Calculated properties

At the r²SCAN with spin–orbit coupling level, CuHf4Si4 (C2/m, #12) (r2SCAN structure, axes b < c < a) shows a resistivity scaling figure of merit ρλ (constant-λ approximation, from orientation-averaged σ) of 21.7 ×10⁻¹⁶ Ω m².
At the r2SCAN level, CuLuSi (P6_3/mmc, #194) (r2SCAN structure) shows a ρ₀λ product along a (constant mean free path approximation) of 20.8 ×10⁻¹⁶ Ω m², a ρ₀λ product along c (constant mean free path approximation) of 32.9 ×10⁻¹⁶ Ω m² and a resistivity scaling figure of merit ρλ (constant-λ approximation, from orientation-averaged σ) of 23.7 ×10⁻¹⁶ Ω m².
According to HSE06, LaNi2Sn2 (I4/mmm, #139) (r2SCAN structure) has a ρ₀λ product along a (constant mean free path approximation) of 14.4 ×10⁻¹⁶ Ω m², a ρ₀λ product along c (constant mean free path approximation) of 10.1 ×10⁻¹⁶ Ω m² and a resistivity scaling figure of merit ρλ (constant-λ approximation, from orientation-averaged σ) of 12.6 ×10⁻¹⁶ Ω m².
At the LAK level, PdSn3Sr (I4mm, #107) (r2SCAN structure) shows a ρ₀λ product along a (constant mean free path approximation) of 17.3 ×10⁻¹⁶ Ω m², a ρ₀λ product along c (constant mean free path approximation) of 24.8 ×10⁻¹⁶ Ω m² and a resistivity scaling figure of merit ρλ (constant-λ approximation, from orientation-averaged σ) of 19.2 ×10⁻¹⁶ Ω m².
According to HSE06, P7Ru12Sc2 (P-6, #174) (r2SCAN structure) has a ρ₀λ product along a (constant mean free path approximation) of 60.4 ×10⁻¹⁶ Ω m², a ρ₀λ product along c (constant mean free path approximation) of 15.4 ×10⁻¹⁶ Ω m² and a resistivity scaling figure of merit ρλ (constant-λ approximation, from orientation-averaged σ) of 30.7 ×10⁻¹⁶ Ω m².
According to PBEsol, cubic zirconium trialuminide (remark: not checked against measurements) has a ρ₀ × λ, isotropic constant electron mean free path of 9.48 ×10⁻¹⁶ Ω m².
At the PBEsol level, CuLaPb (P6_3/mmc, #194) (r2SCAN structure) shows a ρ₀λ product along a (constant mean free path approximation) of 41.3 ×10⁻¹⁶ Ω m², a ρ₀λ product along c (constant mean free path approximation) of 72.8 ×10⁻¹⁶ Ω m² and a resistivity scaling figure of merit ρλ (constant-λ approximation, from orientation-averaged σ) of 48.3 ×10⁻¹⁶ Ω m².
At the HSE06 level, H2PdZr2 (I4/mmm, #139) (r2SCAN structure) shows a ρ₀λ product along a (constant mean free path approximation) of 9.30 ×10⁻¹⁶ Ω m², a ρ₀λ product along c (constant mean free path approximation) of 9.78 ×10⁻¹⁶ Ω m² and a resistivity scaling figure of merit ρλ (constant-λ approximation, from orientation-averaged σ) of 9.46 ×10⁻¹⁶ Ω m².
At the LAK level, Al2BLaRu2 (P4/mmm, #123) (r2SCAN structure) shows a ρ₀λ product along a (constant mean free path approximation) of 27.2 ×10⁻¹⁶ Ω m², a ρ₀λ product along c (constant mean free path approximation) of 19.5 ×10⁻¹⁶ Ω m² and a resistivity scaling figure of merit ρλ (constant-λ approximation, from orientation-averaged σ) of 24.0 ×10⁻¹⁶ Ω m².
According to r2SCAN, Th3P4-type La3Se4 (r2SCAN structure) (remark: without dispersion, so weakly bound layers or chains may lie too far apart) has a ρ₀ × λ, isotropic constant electron mean free path of 26.0 ×10⁻¹⁶ Ω m².
At the TASK level, Mo2N (I41/amd) (remark: not checked against measurements; the lattice has imaginary phonons at 295 K in one or more functionals) shows a ρ₀λ product along a (constant mean free path approximation) of 7.94 ×10⁻¹⁶ Ω m², a ρ₀λ product along c (constant mean free path approximation) of 8.95 ×10⁻¹⁶ Ω m² and a ρλ averaged over directions at constant λ of 8.25 ×10⁻¹⁶ Ω m².
According to r2SCAN, Ge3PdSr (I4mm, #107) (r2SCAN structure) has a ρ₀λ product along a (constant mean free path approximation) of 13.6 ×10⁻¹⁶ Ω m², a ρ₀λ product along c (constant mean free path approximation) of 20.7 ×10⁻¹⁶ Ω m² and a resistivity scaling figure of merit ρλ (constant-λ approximation, from orientation-averaged σ) of 15.4 ×10⁻¹⁶ Ω m².